LiScHf<sub>2</sub>O<sub>6</sub> (space group R3) | PBEsol | volume: 11.6 Å³ per atom
La<sub>2</sub>Sc<sub>3</sub>GaN<sub>6</sub> (space group Pm) | HSE06 | formation energy: -1.35 eV per atom
AuZn<sub>5</sub>Ga<sub>4</sub> (space group R-3m) | SG4 | density of states within about 0.2 eV of the Fermi level: 0.300 states/eV per atom
copper aluminum diselenide (space group Pmn2<sub>1</sub>) | SevenNet-0 (machine-learned potential) | formation energy: -0.58 eV per atom
Ba<sub>2</sub>Sr<sub>2</sub>Se<sub>3</sub>Te (space group Pmmm) | HSE06 | computed band gap: 2.62 eV
Ti2CoRuSi2 (space group R3m) | PBEsol | density of states within about 0.2 eV of the Fermi level: 0.705 states/eV per atom
Ti<sub>4</sub>CoAg<sub>3</sub> (space group P4/mmm) | r2SCAN+SOC | density of states within about 0.2 eV of the Fermi level: 0.875 states/eV per atom | largest spin moment on one atom: 1.300 μB | largest orbital moment on one atom, in size: 0.038 μB
Cd<sub>3</sub>Be<sub>5</sub>S<sub>4</sub>Se<sub>4</sub> (space group P3m1) | MACE-MPA-0 (machine-learned potential) | formation energy: -0.67 eV per atom
BaAu2AlGa (space group Pmm2) | PBEsol | density of states within about 0.2 eV of the Fermi level: 0.581 states/eV per atom
MnO<sub>4</sub> (space group P2/m), ferromagnetic configuration | rev-vdW-DF2 | computed band gap: 0.00 eV
cubic cesium tantalate | vdW-DF3-opt1 | computed smallest direct gap: 1.837 eV
TaWN<sub>2</sub> (space group P-6m2), under biaxial strain of -2.4% in the (0001) plane | PBEsol | strain normal to the (0001) plane: 1.349 %